| Formula | Space group | Case | Theory | Energy relative to the unstrained cell [meV/atom] | Mean in-plane stress, positive in tension [GPa] |
|---|---|---|---|---|---|
| LaYTa2O8 | P2 | biaxially strained by +1.2% in the (001) plane | SevenNet-0+D3(BJ) (machine-learned potential) | 2.356 | 2.366 |